Simulation summary

orthorhombic SrLa2BeO5 in Pna2_1, No. 33 by r2SCAN → La 5d electron count per atom (filled states) 1.2, occupied La 5d band centre relative to the VBM -2.13 eV, La 4f electron count per atom (filled states) 0.2, occupied La 4f band centre relative to the VBM -1.28 eV, O 2p electron count per atom (filled states) 4.9, occupied O 2p band centre relative to the VBM -1.59 eV
hexagonal DyPdSb in P6_3mc, No. 186 by r2SCAN → Sb 5p electron count per atom (filled states) 3.7, centre of gravity of the occupied Sb 5p states with respect to the Fermi energy -3.76 eV
Mg2Zn15Al2 in R-3m by r2SCAN → Zn 3d electron count per atom (filled states) 10, centre of gravity of the occupied Zn 3d states with respect to the Fermi energy -8.02 eV, Al 3p electron count per atom (filled states) 3.3, centre of gravity of the occupied Al 3p states with respect to the Fermi energy -3.92 eV
CuPt-ordered In0.5Ga0.5As in R3m, No. 160 by r²SCAN+rVV10 → As 4s electron count per atom (filled states) 1.5, occupied As 4s band centre relative to the VBM -10.92 eV, As 4p electron count per atom (filled states) 3.7, occupied As 4p band centre relative to the VBM -2.91 eV
tetragonal Y5Au2Sn in I4/mcm, No. 140 by r2SCAN → Y 4d electron count per atom (filled states) 2.1, centre of gravity of the occupied Y 4d states with respect to the Fermi energy -1.70 eV, Au 5d electron count per atom (filled states) 9.5, centre of gravity of the occupied Au 5d states with respect to the Fermi energy -5.16 eV, Sn 5s electron count per atom (filled states) 1.4, centre of gravity of the occupied Sn 5s states with respect to the Fermi energy -7.45 eV
orthorhombic Ce3InS6 in P2_12_12, No. 18 by r2SCAN → S 3p electron count per atom (filled states) 4.6, occupied S 3p band centre relative to the VBM -3.17 eV
monoclinic Ba2AuGaN in P2_1/m, No. 11 by r²SCAN+rVV10 → Ga 4p electron count per atom (filled states) 1.9, centre of gravity of the occupied Ga 4p states with respect to the Fermi energy -2.72 eV, N 2p electron count per atom (filled states) 4.5, centre of gravity of the occupied N 2p states with respect to the Fermi energy -2.52 eV
trigonal TiGeMoO6 in P-31c, No. 163 by r²SCAN+U → Ti 3d electron count per atom (filled states) 1.8, occupied Ti 3d band centre relative to the VBM -4.25 eV, Ge 4s electron count per atom (filled states) 0.6, occupied Ge 4s band centre relative to the VBM -8.54 eV, Ge 4p electron count per atom (filled states) 0.9, occupied Ge 4p band centre relative to the VBM -5.77 eV